Simulation summary

the reaction Ir(MeCp)* → Ir(cyclo[C(CH2)CHCHCHCH])* + H* on Ir(211) was studied in optB88-vdW//rev-vdW-DF2 (remark: this method puts whole depositions too far uphill), where its ΔrE for separately adsorbed species equals -0.80 eV.

The reaction [C5H7O2]* + Mo(cht)(CO)3 → [C5H7O2]Mo(cht)(CO)2* + CO (Mo(cht)(CO)3 = tricarbonyl(cycloheptatriene)molybdenum) at a full inhibitor layer of acetylacetone (enol) (bound by Hacac + NH2* → C5H7O2* + NH3; 3.4 per nm²), less one molecule per cell, on amorphous Si3N4 surface with 4.3 NH2 nm⁻² and 4.3 NH nm⁻² (surface cell area 1.16 nm²) was studied in rev-vdW-DF2//r²SCAN+rVV10 (remark: not checked against measurements; its edge-sharing tetrahedra may be unusually reactive; one patch of a glass that a learned potential made; the slab has a lower form), where its E(adsorbed products) − E(separated reactants) equals 0.41 eV and its overall reaction energy, separated reactants to separated products equals 0.55 eV.

Within rev-vdW-DF2, SiBrI2(a) → SiI2(a) + Br(a) on the Si-terminated (112) face of the tetragonal polymorph of WSi2 (remark: not checked against measurements; a pose with a barely broken bond is lower) is found to have a ΔrE for separately adsorbed species of -0.50 eV.

the reaction TiF* → Ti* + F* on Si/Ti-terminated Ti5Si3(0001) was studied in RPBE//rev-vdW-DF2 (remark: this method puts whole depositions too far uphill; its magnetic state may differ from rev-vdW-DF2's; the program warned about an electronic state), where its ΔrE for separately adsorbed species equals -0.15 eV.

The reaction O-H* + Hf(NMe2)4 → O-Hf(NMe2)3* + HNMe2 (Hf(NMe2)4 = tetrakis(dimethylamido)hafnium) at a full inhibitor layer of acetylacetone (enol) (bound by Hacac + OH* → C5H7O2* + H2O; 3.6 per nm²), less one molecule per cell, on amorphous Al2O3 film surface with an areal OH density of 7.2/nm² (surface cell area 1.11 nm²) was studied in HSE06-D3(BJ)//r²SCAN+rVV10 (remark: not checked against measurements; one patch of a glass that a learned potential made; the separated products may be too high; the slab has a lower form), where its overall reaction energy, separated reactants to separated products equals -0.31 eV.

Within rev-vdW-DF2//r²SCAN+rVV10, the etch step (*Si)2(*SiCl)SiCl + Br2(g) → (*Si)2SiBrCl + *SiBrCl (Br2 breaking the Si-Si dimer bond) on Si(100)-(2×1), with one Cl on each dimer atom (1.18 nm² cell) (remark: not checked against measurements; a ligand bridges two atoms, which the equation doesn't show) is found to have an E(product) − E(separated reactants) of -0.62 eV.

CH3(a) → CH2(a) + H(a) on the W(110) facet was studied in RPBE//rev-vdW-DF2 (remark: not checked against measurements), where its ΔrE for separately adsorbed species equals -0.39 eV.

the reaction CH2N* → HCN* + H* on Ni/Si-terminated NiSi(111) was studied in optB88-vdW//rev-vdW-DF2 (remark: not checked against measurements), where its ΔrE for separately adsorbed species equals -0.04 eV.

The reaction RuCpEt(CO)2 → Ru(C5H5)Et(CO)* + CO* (RuCpEt(CO)2 = dicarbonyl(cyclopentadienyl)(ethyl)ruthenium) on clean Ru(0001) (surface cell area 1.01 nm²) was studied in RPBE//r²SCAN+rVV10 (remark: not checked against measurements), where its ΔE, separated reactants → adsorbed products, annealed surface equals -0.90 eV.

SiHCH3(ads) → CH3(ads) + SiH(ads) on hexagonal MoSi2(10-11) (Si termination) was studied in RPBE//rev-vdW-DF2 (remark: not checked against measurements), where its ΔrE for separately adsorbed species equals -0.23 eV.

Within rev-vdW-DF2, CH2CNCH2 dissociation into CH2CN and CH2 on the Si-terminated (011) surface of IrSi (lattice axes b < a < c) (remark: not checked against measurements) is found to have a ΔrE for separately adsorbed species of -0.33 eV.

Within RPBE//rev-vdW-DF2, the reaction H2O* → OH* + H* on Co/Si-terminated CoSi(100) (remark: not checked against measurements) is found to have a ΔrE for separately adsorbed species of -0.35 eV.

CH2CH(a) → CH2C(a) + H(a) on the Pt(111) facet was studied in RPBE//rev-vdW-DF2 (remark: not checked against measurements), where its ΔrE for separately adsorbed species equals -0.14 eV.

The reaction [C4H10N]* + Hf(NMe2)4 → NMe2* + [C4H10N]Hf(NMe2)3 (Hf(NMe2)4 = tetrakis(dimethylamido)hafnium) at a full inhibitor layer of butylamine (bound by BuNH2 + OH* → C4H10N* + H2O; 4.2 per nm²), less one molecule per cell, on amorphous HfO2 film surface with an areal OH density of 6.7/nm² (surface cell area 1.19 nm²) was studied in rev-vdW-DF2//r²SCAN+rVV10 (remark: not checked against measurements; in the adsorbed product the ligand only bridges to the surface; one patch of a glass that a learned potential made), where its E(adsorbed products) − E(separated reactants) equals -0.26 eV.

Within rev-vdW-DF2 on r²SCAN+rVV10 geometries, the reaction Si-F + H2 → Si-H + HF of one molecule with one Si-F bond in fluorosilicate glass (SiOF) with 7 atomic percent fluorine (model composition Si36F8O68) (typical-bond average, N = 3) (remark: the same calculation in r2SCAN+rVV10 missed its lab check on reaction energies; the glass is a bond-switching model) is found to have an energy of reaction (referenced to the free gas and pristine glass, with the byproduct desorbed to the gas phase, negative when favorable) of 1.32 eV.

the hydrogenation of iPr-amd by CH3CH2OH to HiPr-amd and CH3CH2O on cobalt (0001) (all species adsorbed) (HiPr-amd: N,N'-diisopropylacetamidine, iPr-amd: N,N'-diisopropylacetamidinate) was studied in rev-vdW-DF2 (remark: not checked against measurements), where its ΔrE for separately adsorbed species equals -0.48 eV.

Within HSE06-D3(BJ)//r²SCAN+rVV10, the reaction Si3H8(g) → Si2H5* + SiH3* (dissociative adsorption) at the two atoms of one dimer (bare Ge and bare Ge) on otherwise hydrogen-terminated Ge(001) 2x1 surface (2.56 nm² supercell) (remark: not checked against measurements; one fragment hasn't reached its own site; other bonds change too) is found to have an energy of the product relative to the separated reactants of -0.76 eV.

Within optB88-vdW//rev-vdW-DF2, the reaction acac* + HI* → Hacac* + I* on Mo(110) (Hacac: acetylacetone (enol), acac: acetylacetonate) (remark: not checked against measurements) is found to have a ΔrE for separately adsorbed species of -1.08 eV.

The etch step (*Si)GeCl3 + Cl2(g) → *SiCl + GeCl4(g) (Cl2 breaking the last Ge-Si back bond; once the site has reacted with 2 Cl2) on Si0.5Ge0.5(100)-(2×1), with one Cl on each dimer atom (at a site where one Ge atom starts bonded to Cl at 2.17, Cl at 2.17, Cl at 2.17, Si at 2.52 Å, 1.22 nm² cell) was studied in rev-vdW-DF2//r²SCAN+rVV10 (remark: not checked against measurements; includes the strain of a crowded layer; one random arrangement of the alloy), where its overall reaction energy, separated reactants to separated products equals -3.29 eV.

Within r²SCAN+rVV10//rev-vdW-DF2, SiHBr2* → SiHBr* + Br* on the Si/Ti-terminated C54-TiSi2(131) surface (lattice parameters a < b < c) (remark: not checked against measurements) is found to have a ΔrE for separately adsorbed species of -1.03 eV.

Within optB88-vdW//rev-vdW-DF2, N2* → 2 N* on the Si-terminated (10-12) surface of NbSi2 (remark: not checked against measurements; the surface itself rearranges) is found to have a ΔrE for separately adsorbed species of -2.17 eV.

Within rev-vdW-DF2, the reaction Al(N(CH3)2)(Me-amd)* → Al(Me-amd)* + N(CH3)2* on Al-terminated RuAl(100) (Me-amd: N,N'-dimethylacetamidinate) (remark: this method puts whole depositions too far uphill) is found to have a ΔrE for separately adsorbed species of 0.38 eV.

the reaction CpH* → (Cp)* + H* on N-terminated ε-TaN(10-11) was studied in rev-vdW-DF2 (remark: not checked against measurements), where its ΔrE for separately adsorbed species equals -0.63 eV.

Within r²SCAN+rVV10//rev-vdW-DF2, the formation of Hhfac* and HCOO* from hfac* and HCOOH* on Cu(111) (Hhfac: hexafluoroacetylacetone (enol), hfac: hexafluoroacetylacetonate) (remark: not checked against measurements) is found to have a ΔrE for separately adsorbed species of -0.07 eV.

Within rev-vdW-DF2, the transfer of one nitrogen atom from adsorbed MoN(CO)2 to the Mo/N-terminated β-Mo2N(001) surface to leave adsorbed Mo(CO)2 (remark: this method puts whole depositions too far uphill; the surface itself rearranges) is found to have a ΔrE for separately adsorbed species of -0.56 eV.

The reaction O-[C3H9Si]* + Ta(NMe2)5 → O-Ta(NMe2)4* + [C3H9Si]NMe2 (Ta(NMe2)5 = pentakis(dimethylamido)tantalum) at a full inhibitor layer of (dimethylamino)trimethylsilane (bound by SiMe3(NMe2) + H* → SiC3H9* + C2H7N; 0.7 per nm²) on methylated amorphous SiO2 (a model of SiOCH), with 2.8 Si-CH3 and 1.4 OH per nm² (1.45 nm² cell) was studied in rev-vdW-DF2//r²SCAN+rVV10 (remark: not checked against measurements; one patch of a glass that a learned potential made; the slab may have a lower form), where its E(adsorbed products) − E(separated reactants) equals -0.41 eV.

the splitting of an adsorbed C2H6 molecule into 2 CH3 adspecies on Al/Sc-terminated Al3Sc(111) was studied in RPBE//rev-vdW-DF2 (remark: not checked against measurements), where its ΔrE for separately adsorbed species equals 0.49 eV.

Within optB88-vdW//rev-vdW-DF2, the surface reaction Al(CH3)2* + TiF4* → Al(CH3)2F* + TiF3* on the Al-terminated γ-TiAl(110) surface (remark: this method puts whole depositions too far uphill) is found to have a ΔrE for separately adsorbed species of 0.29 eV.

Within rev-vdW-DF2//r²SCAN+rVV10, the etch step *OH + *OH → *O + H2O(g) (H2O forming from OH and a neighbouring OH; once the site has reacted with 2 HBr) on bare m-ZrO2(-111) surface (1.33 nm² supercell) (remark: not checked against measurements; the initial surface may have a lower form) is found to have a reaction energy including product desorption of 2.34 eV and a reaction energy to the adsorbed products, before desorption of 0.71 eV.

Within r²SCAN+rVV10//rev-vdW-DF2, the reaction Hf(N(CH3)2)2(NH2)* → Hf(N(CH3)2)(NH2)* + N(CH3)2* on Hf/N-terminated HfN(100) (remark: this method puts whole depositions too far uphill; the program warned about an electronic state) is found to have a ΔrE for separately adsorbed species of 0.21 eV.

Within optB88-vdW//rev-vdW-DF2, CH2CCHC(a) → CHCCHC(a) + H(a) on the Ni(111) facet (remark: not checked against measurements) is found to have a ΔrE for separately adsorbed species of -0.14 eV.

the formation of 2 NH2* from N2H4* on Rh(111) with acac preadsorbed at an areal density of 1.3 nm⁻² (1.57 nm² cell, acac: acetylacetonate) was studied in rev-vdW-DF2 (remark: not checked against measurements), where its ΔrE for separately adsorbed species equals -1.12 eV.